First-principles data

| crystal | space group | case | functional | mean density of states in a window of roughly ±0.4 eV centred on E_F [states/eV per atom] |
|---|---|---|---|---|
| molybdenum mononitride | P6_3/mmc | neutral nitrogen vacancy, 32-atom supercell | LAK | 0.410 |